Calculated properties

formula  space group  system  method  remark  result  observed
Co4N  Pm-3m  -2% uniaxial strain along [001]  PBEsol  -  density 8.479 g/cm³; mean distance to the nearest neighbour 1.972 Å; shortest distance from N to its first shell of neighbours 1.798 Å; longest distance from N to its first shell of neighbours 1.844 Å; mean transverse strain 0.509 %  -
Zr3TiSe8  Cmmm  -  SOGGA  -  formation energy -1.09 eV/atom  -
SrBaSb<sub>2</sub>O<sub>6</sub>  No. 8  -  LAK  -  electron effective mass 0.32 m_e  -
Ir<sub>4</sub>Hf<sub>3</sub>Si<sub>4</sub>  No. 71  -  r2SCAN  -  density of states within about 0.4 eV of the Fermi level 0.398 states/eV per atom  -
CuTiSc  No. 189  -  PBEsol  -  volume 17.2 Å³/atom  -
Rb<sub>2</sub>SI<sub>4</sub>  No. 139  -  HSE06  -  calculated smallest direct gap 2.674 eV; shear modulus (Hill average) 4.18 GPa; Young's modulus (Hill average) 10.57 GPa; elastic constant C11 14.40 GPa; elastic constant C12 3.57 GPa; elastic constant C13 4.43 GPa  -
ScPd6Si2  P-62m  -  r2SCAN  -  volume 14.9 Å³/atom  -
Pt<sub>3</sub>Co  No. 139  -  r2SCAN  -  lowest optical phonon at the zone centre (negative if imaginary) 100.3 cm⁻¹  -
In3GaP4  R-3m  at 6 GPa  PBEsol  -  volume 18.2 Å³/atom  -
MoMgN<sub>2</sub>  No. 194  +3% (0001) biaxial strain, out-of-plane dimension fixed  PBEsol  doubtful: the gap is so narrow that the bands may be inverted  hole mass (harmonic mean over directions) 0.392 m_e  -
NbAlPb<sub>2</sub>O<sub>6</sub>  No. 225  -  HSE06  -  electron effective mass 0.58 m_e  -
Bi<sub>2</sub>SrS<sub>4</sub>  No. 63  -  MACE-MPA-0+D3(BJ) (machine-learned potential)  -  formation energy -1.03 eV/atom  -
CsYS2  R-3m  -  HSE06  -  volume 29.0 Å³/atom  -
ZnSn<sub>2</sub>PbS<sub>4</sub>  No. 10  -  r2SCAN  -  calculated band gap 0.00 eV  -
AlCoSc<sub>3</sub>  No. 194  -  PBEsol  -  formation energy -0.27 eV/atom  -
AuNaS<sub>2</sub>  No. 12  -  PBEsol  -  formation energy -0.51 eV/atom  -
C14H4F6N4  P-1  -  rVV10  -  shear modulus (Hill average) 5.53 GPa; Young's modulus (Hill average) 14.80 GPa; Poisson's ratio (Hill average) 0.337  -
Li<sub>3</sub>Ni<sub>12</sub>Co  No. 123  -  HSE06  -  formation energy -0.01 eV/atom  -
A15 V<sub>3</sub>Ge  No. 223  under +1.12% shear between [001] and [110]  OFR2  -  calculated band gap 0.00 eV  unstrained V3Ge (A15, Pm-3n): band gap = 0 eV (a metal, no gap)
L12 Pd<sub>3</sub>Cr  No. 221  (001) biaxial strain, ε = -0.8%  MACE-MPA-0 (machine-learned potential)  -  energy relative to the unstrained cell 1.258 meV/atom; mean in-plane stress, positive in tension -1.702 GPa  -
PbSrCl<sub>6</sub>  No. 148  -  PET-MAD-S 1.6 (machine-learned potential)  -  formation energy -1.54 eV/atom  -
CdCuAgSiTe<sub>4</sub>  No. 82  (001) biaxial strain, ε = +1.6%  HSEsol  -  calculated band gap 0.98 eV  -
TiPt2S2Se4  P-3m1  +2% biaxial strain in the (0001) plane  GFN1-xTB (tight binding)  doubtful: it relaxed to a cell whose proportions differ from the given one's by over 8%  density of states within about 0.2 eV of the Fermi level 1.190 states/eV per atom; energy relative to the unstrained cell 4.007 meV/atom; mean in-plane stress, positive in tension 1.883 GPa  -
WMoV<sub>9</sub>  No. 8  at p = 4.5 GPa  r2SCAN  -  lattice constant a 12.40 Å; lattice constant b 4.261 Å; lattice constant c 6.478 Å; density 8.282 g/cm³; mean distance to the nearest neighbour 2.537 Å; shortest distance from W to its first shell of neighbours 2.529 Å  -